Calculations on NbIrIn(10-10) surface in P-62m, No. 189 (20.0 Å thick film) with r²SCAN yield a density of states N(E) averaged over approximately EF ± 0.2 eV of 0.501 states/eV per atom.

Calculations on a two-dimensional (2D) nanosheet of V2Te3 in C2/m, No. 12 (1 ML) with BEEF-vdW yield a density of states N(E) averaged over approximately EF ± 0.2 eV of 0.572 states/eV per atom.

With PBEsol, we obtain for WRh2(001) surface in I41/amd, No. 141 (22.9 Å thick film) a density of states N(E) averaged over approximately EF ± 0.2 eV of 0.775 states/eV per atom.

Calculations on RhNi2Te6 in P-31m, No. 162 with LDA yield a density of states N(E) averaged over approximately EF ± 0.2 eV of 0.470 states/eV per atom.

With r²SCAN, we obtain for MnAl2(010) surface in Fddd, No. 70 (3.9 Å thick film) a density of states N(E) averaged over approximately EF ± 0.2 eV of 0.578 states/eV per atom, a spin polarisation near the Fermi level of -26.96 % and a maximum atom-resolved spin moment of 3.864 Bohr magnetons.

Calculations on RhAuSn2(10-10) surface in P-3m1, No. 164 (10.8 Å thick film) with HSE06 yield a density of states N(E) averaged over approximately EF ± 0.2 eV of 0.388 states/eV per atom.

With r²SCAN, we obtain for MgPdGa(010) surface in Pnma, No. 62 (4.2 Å thick film) (remark: doubtful) a density of states N(E) averaged over approximately EF ± 0.2 eV of 0.331 states/eV per atom.

Calculations on a slab model of the (001) surface of ScPdGa (≈8 Å thick, Ga → In substitution at the outermost Ga sites) with optPBE-vdW yield a density of states N(E) averaged over approximately EF ± 0.2 eV of 0.904 states/eV per atom.

With PBEsol, we obtain for PdTeSe(010) surface in P21/m, No. 11 (11.7 Å thick film) a density of states N(E) averaged over approximately EF ± 0.2 eV of 0.500 states/eV per atom.

With rev-vdW-DF2, we obtain for Zr2MoRh(110) surface in Fm-3m, No. 225 (4.6 Å thick film) (remark: doubtful: the average over energy may be far from the value at the Fermi level itself, and can even change the other way) a density of states N(E) averaged over approximately EF ± 0.2 eV of 1.036 states/eV per atom.

With PBEsol, we obtain for Pt3Ag7(110) surface in Pmm2, No. 25 (4.6 Å thick film) (remark: doubtful) a density of states N(E) averaged over approximately EF ± 0.2 eV of 0.747 states/eV per atom.

With r²SCAN, we obtain for Sc2MnFeCGe2(010) surface in Cm, No. 8 (3.7 Å thick film) (remark: doubtful: this method may have relaxed the cell to another structure than the given one) a density of states N(E) averaged over approximately EF ± 0.2 eV of 0.334 states/eV per atom, a spin polarisation near the Fermi level of 51.68 % and a maximum atom-resolved spin moment of 3.523 Bohr magnetons.

Calculations on HfTaGaC in P-3m1, No. 164 with HSE06 yield a density of states N(E) averaged over approximately EF ± 0.2 eV of 0.234 states/eV per atom.

With HISS, we obtain for Ti2Ru5Al3 in P2/m a density of states N(E) averaged over approximately EF ± 0.2 eV of 0.261 states/eV per atom.

Calculations on MnGaAl2(100) surface in I4/mmm, No. 139 (5.6 Å thick film) with SOGGA yield a density of states N(E) averaged over approximately EF ± 0.2 eV of 0.715 states/eV per atom, a spin polarisation near the Fermi level of -26.43 % and a maximum atom-resolved spin moment of 3.341 Bohr magnetons.

Calculations on VPt8(110) surface in I4/mmm, No. 139 (17.6 Å thick film) with PBEsol yield a density of states N(E) averaged over approximately EF ± 0.2 eV of 1.059 states/eV per atom.

With MS-PBEl, we obtain for Zr2TaC2N(11-20) surface in P3m1, No. 156 (9.7 Å thick film) a density of states N(E) averaged over approximately EF ± 0.2 eV of 0.346 states/eV per atom.

Calculations on the (001) surface of Ti2Sn in Pnma (12.8 Å film) with r²SCAN yield a density of states N(E) averaged over approximately EF ± 0.2 eV of 1.080 states/eV per atom.

Calculations on a slab model of the (10-10) surface of HfRhAs (around 11 Å in thickness, indices relative to the ordered structure's axes, outermost Hf exchanged for Cr) with HSE06 yield a density of states N(E) averaged over approximately EF ± 0.2 eV of 0.352 states/eV per atom, a spin polarisation near the Fermi level of -1.44 % and a maximum atom-resolved spin moment of 3.711 Bohr magnetons.

Calculations on NbCo4Al5(110) surface in P4/mmm, No. 123 (6.0 Å thick film) with MS1 yield a density of states N(E) averaged over approximately EF ± 0.2 eV of 0.804 states/eV per atom.

With PBEsol, we obtain for a slab model of the (311) surface of nickel disilicide (≈15 Å thick, Si → Sn substitution at the outermost Si sites) a density of states N(E) averaged over approximately EF ± 0.2 eV of 0.197 states/eV per atom.

Calculations on the (10-11) surface of hcp Ru in P63/mmc (4.1 Å film) with LDA yield a density of states N(E) averaged over approximately EF ± 0.2 eV of 1.139 states/eV per atom.

Calculations on the (001) surface of Ru6Al5P in Immm (6.3 Å film) with r²SCAN yield a density of states N(E) averaged over approximately EF ± 0.2 eV of 0.880 states/eV per atom.

Calculations on the (11-20) surface of PtCuAl in P-3m1 (4.2 Å film) with PBEsol (remark: doubtful) yield a density of states N(E) averaged over approximately EF ± 0.2 eV of 0.436 states/eV per atom.